Mg2HfO4 (C2/m) was studied in HSE06, where its calculated direct band gap equals 5.49 eV and its calculated E_g^SOC equals 5.48 eV.
Within HSE06, InGaSeS (P-3m1) is found to have a calculated direct band gap of 1.70 eV.